Calculated properties

compound	space group	theory	remark	energy of mixing ΔE_mix (reference states: Pb2ZnO2Br2 and Pb2ZnO2Cl2, both in space group C2/m) [meV per atom]
monoclinic Pb2ZnO2BrCl	#8	DFT-r2SCAN	doubtful: it includes the strain energy of another functional's geometry	1.772